First-principles data

Task: estimate the PET-OMAD-S (machine-learned potential) result for CaHfTiPt2 (space group I-4m2).
Answer: K0 117 GPa

Task: estimate the DFT-PBEsol result for CaHg2 (space group Imma).
Answer: cell volume per atom 24.3 Å³/atom

Task: estimate the PBEsol+D3(BJ) result for AgLaTe (space group P4/nmm) (remark: doubtful: it includes the strain energy of another functional's geometry).
Answer: heat of formation -0.78 eV/atom

Q: What does MACE-MPA-0 (machine-learned potential) give for Bi2MgSrNa2 (space group P-4m2)?
A: The heat of formation is -0.43 eV/atom.

Q: What does HSE06+BSE give for HfZrGe2O8 (space group Cm)?
A: The Eb (lowest direct exciton) is 0.967 eV, the excitation energy of the lowest-lying bright excitonic state is 5.115 eV and the n_BSE(589 nm) is 2.010.

Task: estimate the CAM-B3LYP result for B3 beryllium telluride (-0.75% uniaxial strain along [110]).
Answer: calculated minimum direct band gap 7.219 eV, E_strain 0.630 meV per atom and uniaxial stress (+ tensile, − compressive) -0.950 GPa
Experiment gives unstrained BeTe (F-43m) a smallest direct gap of 4.2 eV.

Q: What does DFT-HSE06 give for MgLaNi2Sb2 (space group P-3m1) (on the lattice of MgLaNi2As2) (remark: without LO-TO splitting)?
A: The maximum zone-center phonon frequency (no LO-TO splitting) is 327 1/cm.

Task: estimate the MS2 result for ordered Cd0.5Hg0.5Se0.25S0.25Te0.5 (space group Pm) (remark: doubtful: it includes the strain energy of another functional's geometry).
Answer: energy of mixing ΔE_mix (reference states: CdHgSeTe and CdHgSTe, both in space group Pm) 5.948 meV per atom

Q: What does r2SCANh give for TlSbF4 (space group C2) (on the lattice of TlAsF4)?
A: The calculated minimum direct band gap is 4.841 eV.

Q: What does DFT (LDA) give for Mg2Zn2SeTe3 (space group P-4m2) (on the lattice of Cd2Zn2SeTe3)?
A: The min. optical phonon freq. at Γ (imag. as negative) is 39.18 1/cm.

Task: estimate the DFT-r2SCAN result for AlHg2CuSe2S2 (space group Fmm2).
Answer: calculated band gap 0.36 eV

Q: What does rev-vdW-DF2 give for ordered ScSi0.5Ge0.5Te3 (space group R3)?
A: The directionally averaged hole effective mass (harmonic mean) is 0.296 mₑ.

Q: What does DFT-r2SCAN give for ordered Sr0.5Ca0.5AuP (space group Imm2)?
A: The cell volume per atom is 22.0 Å³/atom.

Q: What does DFT-r2SCAN give for MAX-phase GaMo2C (-1% uniaxial strain along [1-100])?
A: The min. optical phonon freq. at Γ (imag. as negative) is 79.95 1/cm.

Q: What does DFT-PBEsol give for AlYCO (space group R-3m)?
A: The K0 is 163 GPa.

Q: What does PBEsol+SOC give for Ce2PdZnO6 (space group R-3)?
A: The magnetic moment is 0.19 Bohr magnetons per atom.

Q: What does DFT (LDA) give for ordered Mg0.5Cd0.5O (space group Pmmn) (remark: doubtful: it includes the strain energy of another functional's geometry)?
A: The relative energy vs. the R-3m polymorph is 10.56 meV per atom.

Task: estimate the DFT-HSE06 result for Al3Ru (space group C2/c).
Answer: cell volume per atom 15.0 Å³/atom

Task: estimate the HISS result for InZnTi4O2 (space group P-6m2).
Answer: DOS near EF (about ±0.2 eV) 0.430 states/eV per atom

Q: What does DFT-HSE06 give for Ti2Se (space group P63/mmc) (on the lattice of Ti2Te) (remark: without LO-TO splitting)?
A: The maximum zone-center phonon frequency (no LO-TO splitting) is 278 1/cm.

Q: What does PET-MAD-S 1.6 (machine-learned potential) give for SnRh7 (space group Fm-3m)?
A: The min. optical phonon freq. at Γ (imag. as negative) is 101.4 1/cm.

Task: estimate the rVV10 result for ordered Zr0.75Ti0.25S2 (space group R-3m) (at 8 GPa) (remark: without LO-TO splitting).
Answer: maximum zone-center phonon frequency (no LO-TO splitting) 359 1/cm

Q: What does DFT (LDA) give for PdRb2S2 (space group Immm)?
A: The cell volume per atom is 24.6 Å³/atom.

Q: What does DFT-HSE06 give for SnMoW (space group I4/mmm) (at 4.5 GPa) (remark: without LO-TO splitting)?
A: The maximum zone-center phonon frequency (no LO-TO splitting) is 272 1/cm.